First-principles data

Compound  Space group  Case  Functional  Remark  Result
sphalerite zinc selenide  -  Ti-on-Zn substitution, charge +2, atom: Zn with 4 Se at 2.42 to 2.58 Å, 4.1 Å from the defect  HSE06 ΔSCF on r2SCAN geometries  such values missed their lab check, which had only other elements  Zn 2p core-level shift relative to the perfect crystal 0.76 eV
HfO2(-111) (monoclinic, clean surface)  -  surface Hf atom (bonded to 6 O, and to I of the adsorbate; 1.4 Å below the adsorbate-free surface's top heavy atom; one of 4 alike) beside reacted TiI4 (split into I3Ti (on Hf and O) and I (on Hf)), adsorption density 0.76 nm⁻²  r2SCAN+rVV10  other products may be lower  shortest Hf–O bond length 2.01 Å; d_max(Hf–O) 2.22 Å; substrate–adsorbate bond distance d(Hf–I) 3.21 Å
a free-standing (101) film of 8 cation layers cut from monoclinic (P21/c) ZrO2  -  with 3 H2O taken up on each face per 42 Å² cell  one-shot HSE06 on r2SCAN+rVV10 orbitals and geometries  not checked against measurements; sensitive to the arrangement of H; the k-mesh can miss a band edge  bulk-referenced electron affinity (average of the two surfaces) 1.60 eV
copper  Fm-3m  substitutional Zn-F pair (both on Cu sites), supercell of 108 sites, relaxed pair distance 4.33 Å, unrelaxed 4.37 Å, 1 shared host neighbour  r²SCAN  -  closest F-Cu contact 2.23 Å; off-center displacement of F 0.42 Å
amorphous In-Ga-Zn-O (In:Ga:Zn = 1:1:2)  -  Zn atom (bonded to 4 O; 3.12 Å from the defect) at an O vacancy with one H 3.1 Å away (charge -1; as H on metal; the missing O was bonded to 1 In, 1 Ga and 2 Zn; the metals nearest to the vacant site are In at 1.7 Å, In at 2.1 Å, Zn at 2.2 Å, Ga at 2.7 Å and Zn at 3.2 Å)  HSE06 on r2SCAN geometries  such values missed their lab check; a learned potential made the glass; metals trap two of the electrons, and in HSE06 such forms are almost never as stable as charge +1; includes a lasting rearrangement of the glass  C_Q(⁶⁷Zn) -16.6 MHz
wurtzite AlN  P63mc  Hf on Al's site next to Hf on Al's site, charge -1, spin 1/2, about Cs symmetry, nucleus: Al with 4 N at 1.86 to 1.90 Å, 3.14 Å from the atom with the most spin, mean of 2 alike  r2SCAN on HSE06 geometries  the isotropic part lacks core polarization  ²⁷Al isotropic hyperfine coupling constant 11.0 MHz; ²⁷Al anisotropic hyperfine constant b (A∥ = a + 2b) 0.18 MHz
the gas-phase ligand exchange SnHCl + AlH3 → SnH2 + AlH2Cl  -  -  ωB97X-D3(BJ)  -  length of the newly formed Sn–H bond in the first product 1.76 Å; Mayer bond index for the Sn-H bond formed in the first product 0.97; Hirshfeld charge of Sn in the first product 0.28 e; r(Al–Cl) for the bond formed in the second product 2.10 Å; second-product Mayer bond order for the newly created Al–Cl bond 1.18; Hirshfeld partial charge q(Al) in the second product 0.52 e
clean (110) surface of InAs  -  etch step SF4(g) → 2 F (each on 1 In) + SF2 (on 1 As) (SF4 breaking its S-F bond), lateral cell area of 1.57 nm²  r2SCAN+rVV10  -  zero-point vibrational energy correction to the reaction energy, separated reactants to product -0.05 eV
β-Si3N4(0001) with 6.0 OH/nm² and 6.0 NH/nm²  -  band of the O-H stretch of hydrogen-bonded OH bonded to Si (the lower in wavenumber of 2 such; one mode per cell) at the reacting site after the step O-H* + Hf(NMe2)4 → O-Hf(NMe2)3* + HNMe2, lateral cell size 1.5 nm²  rev-vdW-DF2  not checked against measurements; the product may have lower forms  IR band intensity per simulation cell (electric field along the surface normal) 6.9 km/mol
initially bare Al(110), then modified (added O: 2.2 per nm²)  -  recoil ejection of AlO from the surface, kick along the outward normal to the group AlO as a whole with ligands that it shared with its neighbours, which has 6 Al-Al, 1 Al-O and 2 O-Al bonds to the surface and whose Al lies 1.29 Å below the highest atom, 0.90 nm² cell at 0 K  r2SCAN+rVV10 on r2SCAN geometries  the same calculation in r2SCAN missed its lab check on differences between elements' cohesive energies  energy cost of removing a neutral AlO group with both fragment and surface held rigid 7.58 eV
wet-etch step in which aqueous NH2O⁻ breaks the Si-H bond of SiGe (modeled as the cluster SiH(GeH3)2-H)  -  3 additional explicit H₂O, etchant at 1 mol L⁻¹, alternative pathway (associative) rather than the lowest found  PBE0-D3(BJ)/SMD//B3LYP-D4  this method missed its lab check; rough, as a constrained structure stands in for a saddle  ΔG‡ at 25 °C (maximum rise in G from the reactants or any prior minimum) 76.2 kJ/mol
gas-phase dissociative ionization e⁻ + MnCp(CO)2(PF3) → MnCp(CO)(PF3)⁺ + CO + 2 e⁻  -  -  PBE0-D3(BJ)//ωB97X-D3(BJ)  not checked against measurements; the double hybrid and the other functionals disagree; a ground state's spin is unsure  thermodynamic threshold (T = 0 K) 8.82 eV